First-principles data

PBEsol gives a Sn_Si center (5-fold site) in Sr₂Au₄ZnSi₃ (space group C222) (site fraction 1/9) a D(E) averaged from about 0.4 eV below to about 0.4 eV above E_F of 0.385 states/eV per atom.

N12 gives the (001) surface of GdNbO4 (space group I41/a) (11.0 Å film) a highest spin magnetic moment among all atomic sites of 6.751 μ_B.

PBEsol gives La₃ZnIn₂ (space group P4/mmm) a D(E) averaged from about 0.2 eV below to about 0.2 eV above E_F of 0.869 states/eV per atom, a Voigt–Reuss–Hill shear modulus of 23.14 GPa, a Hill-averaged Young's modulus of 60.46 GPa, a C11 of 67.08 GPa, a C12 of 40.28 GPa and a C13 of 47.09 GPa.

WC predicts that the (100) surface of BPSe4 (space group I-4) (8.4 Å film) has a computed energy gap of 0.15 eV.

r2SCAN gives the IrRh₃Cu₃(0001) surface (space group P6₃/m) (6.5 Å thick layer) a work function of 5.10 eV.

r2SCAN predicts that a Zn_Pd (q = 0) center in Pd₂AuZn₃ (space group P4/mmm) (supercell size: 24 atoms) has a mean outward relaxation of the nearest neighbours around the defect of 0.014 Å and a maximum host-atom displacement of 0.150 Å.

optPBE-vdW predicts that a neutral N interstitial in ZnGa3Al12 (space group P4/mmm) (32-atom cell, from the pure elements) (remark: doubtful: it includes the strain energy of another functional's geometry) has an energy of formation of -0.66 eV.

r2SCAN gives the (11-20) surface of La2RuSi (space group R3m) (8.4 Å film) a computed energy gap of 0.00 eV.

HSE06 gives a Ni_B (q = 0) center in dinickel boride (Ni₂B) (space group Fm-3m) (supercell size: 24 atoms) a D(E) averaged from about 0.4 eV below to about 0.4 eV above E_F of 0.332 states/eV per atom.

LDA predicts that SrGe₂O₅ (space group P-1) has a computed energy gap of 2.51 eV.

r2SCAN predicts that W5Sn (space group Cmmm) has a density of 17.35 g/cm3, a ⟨d_NN⟩ of 2.742 Å, an a-axis lattice constant of 4.497 Å, a b-axis length of 13.59 Å, a cell parameter along the c axis of 3.252 Å and a mean nearest-neighbour (NN) distance of tungsten for a coordination number of 8 of 2.775 Å.

PBEsol gives the In₅NAs₃Sb(11-20) surface (space group R3m) (4.2 Å thick layer) a surface energy of 0.30 J m⁻².